Computed values

NbGeCSi (space group P3m1) by PET-OMAD-S (machine-learned potential) => formation energy 0.14 eV per atom
Nb₆AsP₅ (space group Imm2) by GGA-PBE (remark: doubtful: it includes the strain energy of another functional's geometry) => formation energy -0.96 eV per atom
CsKAgBiBr₆ (space group F4̄3m) by WC (remark: doubtful: it includes the strain energy of another functional's geometry) => formation energy -1.19 eV per atom
PbScAlSnO₆ (space group R3) by GGA-PBEsol => formation energy -2.33 eV per atom